Computed values

Formula	Case	Theory	d<sub>TS</sub>(H–O) of the bond formed in the reaction [Å]	d<sub>TS</sub>(Hf–O) of the bond formed in the reaction [Å]	O–H separation at the saddle point for the bond that breaks [Å]	Hf–O separation at the saddle point for the bond that breaks [Å]	Lower bound on the saddle-point imaginary frequency [1/cm]	Zero-point vibrational energy (ZPVE) correction to the transition-state energy vs separated reactants [eV]
SiO<sub>2</sub>(101) (α-cristobalite, 4.9 single SiOH/nm²)	reaction O-H* + Hf(MeCp)2Me(OMe) → O-Hf(MeCp)2Me* + MeOH (Hf(MeCp)2Me(OMe) = methoxo(methyl)bis(methylcyclopentadienyl)hafnium), surface cell area 1.63 nm²	r2SCAN+rVV10	1.31	2.38	1.11	2.21	182	0.03